gas-phase dissociative ionization e⁻ + MoCp2Br2 → MoCpBr2 + Cp⁺ + 2 e⁻ by PBE0-D3(BJ)//ωB97X-D3(BJ) (remark: not checked against measurements) -> thermochemical reaction threshold ΔE(0 K) 10.80 eV
the gas-phase ion-pair formation e⁻ + SiMe(NC4H8) → Si(NC4H8)⁺ + CH3⁻ + e⁻, ligand: pyrrolidino by ωB97M-V//ωB97X-D3(BJ) (remark: not checked against measurements) -> thermochemical reaction threshold ΔE(0 K) 9.21 eV
the gas-phase dissociative ionization e⁻ + IrO2Cl2 → IrOCl2⁺ + O + 2 e⁻ by ωB97M-V//ωB97X-D3(BJ) (remark: not checked against measurements) -> thermochemical reaction threshold ΔE(0 K) 12.71 eV
electron-impact cracking of Mo(C<sub>2</sub>H<sub>4</sub>)(CO)<sub>5</sub> gas to Mo(C<sub>2</sub>H<sub>4</sub>)(CO)<sub>4</sub>⁺ + CO + 2e⁻ by r2SCAN-D4//ωB97X-D3(BJ) (remark: not checked against measurements) -> thermochemical reaction threshold ΔE(0 K) 9.52 eV
reaction RuF2Cl(g) + e⁻ → RuF2⁺(g) + Cl⁻(g) + e⁻ by r2SCAN-D4//ωB97X-D3(BJ) (remark: not checked against measurements) -> thermochemical reaction threshold ΔE(0 K) 9.40 eV
the gas-phase dissociative electron attachment e⁻ + SiF3(dmae) → SiF2(dmae) + F⁻, dmae: 2-dimethylaminoethoxo by B2GP-PLYP-D3(BJ)//ωB97X-D3(BJ) (remark: not checked against measurements) -> thermochemical reaction threshold ΔE(0 K) 3.44 eV
electron-induced dipolar dissociation of gaseous MoCl<sub>2</sub>(OH) into Cl⁻ and MoCl(OH)⁺ by PBE0-D3(BJ)//ωB97X-D3(BJ) (remark: not checked against measurements) -> thermochemical reaction threshold ΔE(0 K) 8.52 eV
gas-phase dissociative ionization e⁻ + InMe(OtBu) → InMe⁺ + OtBu + 2 e⁻ by ωB97M-V//ωB97X-D3(BJ) (remark: not checked against measurements) -> thermochemical reaction threshold ΔE(0 K) 9.33 eV
gas-phase dissociative ionization e⁻ + Ga(allyl)Me2 → GaMe2 + allyl⁺ + 2 e⁻ by PBE0-D3(BJ)//ωB97X-D3(BJ) (remark: not checked against measurements) -> thermochemical reaction threshold ΔE(0 K) 10.62 eV
the gas-phase dissociative electron attachment e⁻ + Cu(OH)(dmap) → Cu(dmap) + OH⁻, dmap: 1-dimethylamino-2-propoxo by r2SCAN-D4//ωB97X-D3(BJ) (remark: not checked against measurements) -> thermochemical reaction threshold ΔE(0 K) 2.03 eV
gas-phase ion-pair formation e⁻ + In(OiPr) → In⁺ + OiPr⁻ + e⁻ by ωB97M-V//ωB97X-D3(BJ) (remark: not checked against measurements) -> thermochemical reaction threshold ΔE(0 K) 7.48 eV
the gas-phase ion-pair formation e⁻ + WHCl4 → WHCl3⁺ + Cl⁻ + e⁻ by r2SCAN-D4//ωB97X-D3(BJ) (remark: not checked against measurements) -> thermochemical reaction threshold ΔE(0 K) 7.60 eV